crystal; space group; case; functional; remark; result
IrIn8O8; I4/mmm; -; HSE; -; "DOS within ~0.4 eV of EF 0.199 states/eV per atom; spin polarisation near the Fermi level -58.52 %; largest atomic spin magnetic moment 0.045 Bohr magnetons"
silver vanadium selenide Ag3VSe4; P-43m, No. 215; neutral antisite vanadium on the silver sublattice, pure-element reservoirs, 32-atom supercell; LDA; doubtful: it includes the strain energy of another functional's geometry; formation energy -0.10 eV